{"compound": "SiF₃I adsorbed on Si-terminated ZrSi₂(021) (axes c < a < b)", "method": "optB88-vdW//rev-vdW-DF2", "remark": "the same calculation in rev-vdW-DF2 missed its lab check", "adsorption energy E_ads (negative = bound) [eV]": -0.46, "reaction energy of formation from gaseous HF, SiH₄, HI and H₂ [eV]": -5.06}
{"compound": "TiSi₂", "space_group": "Fddd, no. 70", "system": "self-supporting film (orientation (010), thickness 1.24 nm), a < b < c setting, 18 layers of atoms, top and bottom cleaved 0.72 Å beyond the next Ti layer to expose Si, top covered with an ordered array of 4.9 F adatoms per nm²", "method": "PBEsol on rescaled r²SCAN geometries", "Fermi-level DOS normalized per conductor atom [states/(eV atom)]": 0.437}